Computed values

HSE06 hybrid DFT predicts that the V_O–S_O center in zincite (ZnO) (total magnetic moment 0 μB for q = +2 and 1 μB for q = +1, metastable configuration at q = +1) (remark: one charge is never the lowest (negative U); from an extrapolated curve; such barriers missed their lab check, and real ones can be far lower) has a classical activation energy for electron capture at charge +2, from the CC diagram of 0.06 eV, a nonradiative electron capture barrier in the Marcus approximation, charge state +2 before capture of 0.07 eV and a Marcus barrier for hole capture in charge state +1 of 0.12 eV.

r2SCAN meta-GGA gives grain boundary diffusion of Cl along the Σ5 (310)[001] symmetric tilt grain boundary in fcc Rh (remark: this method missed its lab check) a ΔE for moving the solute from its most stable bulk Rh site to the segregation site (negative = downhill) of -1.60 eV.

HSE06 hybrid DFT gives a C dangling bond (backed by three Si, a C adatom over a second-layer C) with P in place of the C near the interface of SiO2 on the polar faces of 4H-SiC (0.4 Å into the a-SiO2 from interface 1, (0001) Si face of 4H-SiC in contact with SiO2) (remark: one site in one model; shallow levels aren't counted) a trap charge state in equilibrium with E_F at E_v of 4H-SiC of 2 e and a stable defect charge in the n-type limit (E_F = E_CBM) of 4H-SiC of 0.00 e.

r2SCAN meta-GGA predicts that B trapped at a vacancy of Nb in Nb4N3 (space group I4/mmm) (the lowest of the inequivalent Nb sites, B next to 5 Nb) has a q_Bader(B) of -1.14 e and a B Bader volume of 12.0 Å3.

ωB97M-V//r2SCAN+rVV10 gives the etch reaction CrF3(s) + CH4(g) → CrF2(CH3)(g) + HF(g) of bulk CrF3 (space group R-3c) (remark: only r2SCAN+rVV10 has a lab check's verdict) an energy of the overall reaction per atom removed of 5.12 eV.

RPBE//rev-vdW-DF2 predicts that the reaction MoBr* → Mo* + Br* on Mo(111) (remark: only an estimate, as no saddle converged) has an E_TS − E_IS, with the adsorbed reactant as initial state of 0.42 eV.

rev-vdW-DF2 predicts that CH3 adsorbed on Al-terminated RuAl(100) precovered with 1.9 chd per nm² (1.61 nm² cell, chd: 1,3-cyclohexadiene) (remark: this method missed its lab check on clean surfaces) has an E_ads (negative if bound) of -2.38 eV.

HISS predicts that an N vacancy with added 2 H near the interface of Al2O3 on GaN(0001) (1.5 Å into the GaN from interface 1, the Ga face, (0001), of GaN against Al2O3) (remark: one site in one model; an unsure charge correction; not checked against measurements) has an energy released on binding 2 free H atoms at constant charge -3 of 4.73 eV.